First-principles data

We ran r2SCAN on FeNiPdPt (space group I-4m2) and found that its dNN(Fe–Pd) is 2.64 Å, its dNN(Fe–Pt) is 2.64 Å and its dNN(Ni–Pd) is 2.64 Å.
We ran r2SCAN+rVV10 on orthorhombic Sr₂NiRhGe₂ (space group Ibam) and found that its imaginary part of the dielectric constant due to interband transitions at 0.5 eV is 31, its imaginary part of the dielectric constant due to interband transitions at 0.75 eV is 30, its imaginary part of the dielectric constant due to interband transitions at 1 eV is 29, its imaginary part of the dielectric constant due to interband transitions at 1.25 eV is 21, its imaginary part of the dielectric constant due to interband transitions at 1.5 eV is 17 and its imaginary part of the dielectric constant due to interband transitions at 2 eV is 11.
When CaRh2 (space group P63/mmc) is calculated with r2SCAN, the formation energy from the elements is -0.45 eV/atom.
When tetragonal WFeNiIr (space group I4̄m2) is calculated with r2SCAN, the magnitude of ms(W) with SOC is 0.22 μB, the magnitude of ms(Fe) with SOC is 2.77 μB, the magnitude of ms(Ni) with SOC is 0.18 μB and the total spin magnetic moment with spin-orbit coupling is 2.68 μB per formula unit.
We ran r2SCAN+rVV10 on trigonal Ba₂Cd₂O₂SeS (space group P3m1) and found that its basal-plane hole effective mass is 0.76 mₑ and its hole eff. mass (c direction) is 33 mₑ.
When monoclinic Na₂Cu₂ZrSe₄ (space group C2/m) is calculated with r2SCAN, the Cu 3d electron count per atom (filled states) is 9.7, the DOS-weighted average of E − EF over occupied Cu 3d states is -2.53 eV, the Zr 4d electron count per atom (filled states) is 2.7, the Se 4p electron count per atom (filled states) is 4.9 and the DOS-weighted average of E − EF over occupied Se 4p states is -3.63 eV.
We ran r2SCAN on hexagonal Zr₅Si₃Sb (space group P6₃/mcm) and found that its plasma frequency is 2.68 eV, its root mean square (RMS) electron velocity on the Fermi surface is 3.93 ×10⁵ m/s, its ρλ is 29.1 ×10⁻¹⁶ Ω m², its plasma frequency along the direction where it is lowest is 2.08 eV, its maximum plasma energy ħω_p is 3.59 eV and its ρλ product along the best axis is 17.5 ×10⁻¹⁶ Ω m².
We ran r2SCAN on tetragonal ZrCu₄Zn₈ (space group I4/mmm) and found that its real part ε1 of the complex permittivity for 633 nm light is -10 and its ε″(633 nm) is 15.